DFT results

Nb4Rh [R-3m, No. 166] | PET-OMat-S (machine-learned potential) | bulk modulus K 187 GPa